We ran r2SCAN+rVV10 on cubic NbO(100) on top of fcc Cu(111) and found that its work per unit area to separate the interface into two free surfaces is 3.24 J/m², its minimum interfacial distance is 2.59 Å and its contact potential difference Φ(film) − Φ(substrate) is -1.60 eV.

When perovskite PrScO3(101) on top of cubic Ge(100), coincidence cell 3 is calculated with r2SCAN+rVV10, the work per unit area to separate the interface into two free surfaces is 1.61 J/m², the minimum interfacial distance is 1.84 Å and the interface dipole potential is -1.94 eV.

When fcc Ag(111) on top of orthorhombic MgGeN2(010) is calculated with r2SCAN+rVV10 (remark: this method failed a lab check: work of separation), the work per unit area to separate the interface into two free surfaces is 1.29 J/m².

When monoclinic NbTe2(20-1) on top of fcc Cu(110), coincidence cell 2 is calculated with r2SCAN+rVV10, the work per unit area to separate the interface into two free surfaces is 1.29 J/m², the minimum interfacial distance is 2.48 Å and the contact potential difference Φ(film) − Φ(substrate) is 0.412 eV.